Simulation summary

scalar-relativistic MP2 run on an isolated pair of neutral N and Rb atoms, lowest electronic state found, relative to the separate atoms (remark: not checked against measurements) finished: V(r = 1.6 Å) = 2.858 eV, V(r = 1.8 Å) = 1.613 eV, V(r = 2 Å) = 0.206 eV, V(r = 2.2 Å) = -0.486 eV
PW6B95-D3(BJ)//ωB97X-D3(BJ) run on oxo-transfer reaction CuCl + N2O → CuOCl + N2 in the gas phase (remark: the same calculation in ωB97M-V missed its lab check on activation energies; spin-contaminated) finished: ΔH‡ (298 K, singlet path, vs. separated reactants) = 95.5 kJ mol⁻¹
scalar-relativistic MP2 run on germanium–tin neutral-atom pair in isolation, spin-polarized (unrestricted), lowest state found (remark: unlike r2SCAN's) finished: twice the total spin projection (2S_z) at 2 Å = 0.00
LDA run on tetragonal HfO2:Si (P42/nmc, Si at 6.25% of cations), epitaxially strained to the (111) plane of the polar phase at +1% biaxial strain, in its own lowest-energy orientation, single Hf30Si2O64 SQS (remark: not checked against measurements; the tetragonal cell is distorted, and is tetragonal only on average) finished: shortest edge length of the pseudo-cubic unit cell = 4.968 Å, intermediate pseudocubic lattice constant = 5.044 Å, longest pseudocubic lattice parameter = 5.122 Å
HSE run on hexagonal BN, Ag_i finished: shortest Ag–N bond length, q = +1 = 2.17 Å, shortest Ag–B bond length, q = 0 = 2.18 Å, shortest Ag–B bond length, q = -1 = 2.25 Å
harmonic transition-state theory on optB88-vdW//rev-vdW-DF2 run on the reaction cyclo[CH2CH2CHCHCH]* → CpH* + H* on Al-terminated RuAl(100) (remark: the same calculation in rev-vdW-DF2 missed its lab check on barriers) finished: lg(k_fwd/s⁻¹) at 200 °C = 1.3, lg(k_fwd/s⁻¹) at 300 °C = 3.3, lg(k_fwd/s⁻¹) at 400 °C = 4.8, log10 of the reverse rate coefficient in s⁻¹ per surface site at 300 °C, for unit coverages of the reacting species = 2.8
ωB97X-D3(BJ) run on vapor-phase ligand metathesis of RhCl(PF3)2 with Zn(C2H5)2 giving Rh(C2H5)(PF3)2 and Zn(C2H5)Cl finished: reaction entropy ΔS_r (298 K, 1 bar) = -18.6 J/(mol K), zero-point vibrational energy contribution to the heat of reaction = -0.8 kJ mol⁻¹
r²SCAN+rVV10 run on clean Si(001)-2x1 with its in-plane lattice constant changed by +1.5%, reaction Al (adatom) + Si (top layer) → Al (top layer) + Si (adatom) (an adatom's exchange into the top layer), slab model with a 2.44 nm² lateral cell (remark: not checked against measurements; a bare dimer is flat rather than buckled in some state; a higher saddle may lie on the way; its electronic state is in doubt; on this stretched face a flat dimer may be lower) finished: energy barrier = 1.15 eV, reverse activation barrier E_a(rev) = 0.88 eV